Simulation summary

Task: estimate the rev-vdW-DF2 result for a (1 0 0) slab of Pb2Pt (#140) (7.0 Å thin film) (remark: doubtful).
Answer: near-Fermi-level density of states (DOS, window half-width ≈ 0.2 eV) 0.406 states/eV per atom

Task: estimate the r2SCAN+SOC result for a (11-20) slab of GaCdSbSe (#160) (19.4 Å thin film) (remark: doubtful: it includes the strain energy of another functional's geometry).
Answer: γ_surf 0.43 J/m^2

Task: estimate the LDA result for copper(I) hydride (#186).
Answer: computed direct band gap 1.474 eV

Task: estimate the PET-OMat-S+D3(BJ) (machine-learned potential) result for HgZn2SSe2 (P1).
Answer: K_0 60 GPa

Q: What does HSE06 give for a Co atom occupying a Si lattice site (Co_Si) (site 1 of 3) in pentatantalum trisilicide (#69) (1 out of 12)?
A: The near-Fermi-level density of states (DOS, window half-width ≈ 0.4 eV) is 0.286 states/eV per atom.

Task: estimate the mTASK result for Co substituting for Pt (next to 5 Al and 7 Pt) in Pt5Al3 (Pbam) (1 in 20).
Answer: near-Fermi-level density of states (DOS, window half-width ≈ 0.4 eV) 0.258 states/eV per atom

Task: estimate the HSE06 result for a Pb atom occupying a Li lattice site (Pb_Li) (site 2 of 5) in Li4TeO5 (#2) (1 out of 16).
Answer: ΔE_sub 5.83 eV

Q: What does r²SCAN give for a W atom occupying a Bi lattice site (W_Bi) in BiLa4As2Se (#10) (1 out of 4)?
A: The near-Fermi-level density of states (DOS, window half-width ≈ 0.4 eV) is 0.246 states/eV per atom.

Task: estimate the r2SCAN+rVV10 result for the (100) surface of CsPb2Cl5 (Immm) (8.7 Å film).
Answer: γ_surf 0.30 J/m^2

Q: What does LDA give for neutral antisite Al on the Hf sublattice (Al_Hf) in AlHfC2 (#123) (32-site supercell)?
A: The near-Fermi-level density of states (DOS, window half-width ≈ 0.4 eV) is 0.523 states/eV per atom.

Task: estimate the HSE06 result for SnCuNb (#62) (remark: doubtful: it includes the strain energy of another functional's geometry).
Answer: formation energy -0.08 eV per atom

Task: estimate the r²SCAN result for ordered Li2PbSn0.5Ge0.5S2Se2 (#3).
Answer: effective mass of electrons 0.50 m0

Task: estimate the r²SCAN result for a Sb atom occupying a Te lattice site (Sb_Te) in AcCsTe2 (#166) (x_Sb = 25%).
Answer: total spin magnetic moment of the cell 1 μ_B

Task: estimate the HSE06 result for the (100) surface of NbPd4 (I4/m) (12.5 Å film).
Answer: computed VBM–CBM gap 0.00 eV

Task: estimate the PBEsol+DMFT result for TiCu3 (Fm-3m).
Answer: computed VBM–CBM gap 0.00 eV

Q: What does MACE-MPA-0 (machine-learned potential) give for In2NbTa2Se6 (#155)?
A: The isotropic shear modulus μ (Hill approximation) is 20.93 GPa, the Hill Young's modulus E_H is 53.79 GPa, the elastic modulus C11 is 116.1 GPa, the elastic modulus C12 is 36.41 GPa, the elastic modulus C13 is 18.12 GPa and the elastic modulus C33 is 44.86 GPa.

Task: estimate the optPBE-vdW result for a sheet of PtSe2.
Answer: electron affinity 4.54 eV

Task: estimate the SCAN result for a Sb atom occupying a Zn lattice site (Sb_Zn) (site 2 of 2) in ordered Cd0.25Hg0.375Zn0.375Te (#81) (1 out of 6) (remark: doubtful: it includes the strain energy of another functional's geometry).
Answer: ΔE_sub 2.21 eV

Task: estimate the r²SCAN result for neutral antisite Ga on the Sb sublattice (Ga_Sb) (next to 2 Al and 2 Ga) in ordered Ga0.75Al0.25Sb (#20) (32-site supercell) (remark: doubtful: the moment doesn't fit the electron count, so bands are partly filled on this k-mesh).
Answer: computed widest DOS gap near the Fermi level E_F 0.247 eV and computed energy separation between the highest filled and lowest empty states 0.000 eV

Task: estimate the PBEsol result for an Al atom occupying a Mg lattice site (Al_Mg) in ZnAu4Mg2Ba (#166) (x_Al = 25%).
Answer: near-Fermi-level density of states (DOS, window half-width ≈ 0.4 eV) 0.386 states/eV per atom

Task: estimate the HISS result for a (11-20) slab of ordered Cd0.25Hg0.75Te (#160) (6.9 Å thin film).
Answer: E_vac − E_VBM 5.62 eV

Q: What does PBEsol give for a Nb atom occupying a Pt lattice site (Nb_Pt) in Pt3V (#221) (1 out of 24)?
A: The near-Fermi-level density of states (DOS, window half-width ≈ 0.4 eV) is 1.058 states/eV per atom, the spin polarization near E_F is 53.07 % and the largest single-site spin moment (m_max) is 1.453 μ_B.

Q: What does HSE06 give for ordered Ga1.5Al0.5NAs (#8) (remark: doubtful: it includes the strain energy of another functional's geometry)?
A: The formation energy is -0.24 eV per atom.

Task: estimate the HSE06 result for a (0 1 0) slab of Li2NaAsO4 (#31) (10.4 Å thin film).
Answer: computed VBM–CBM gap 5.88 eV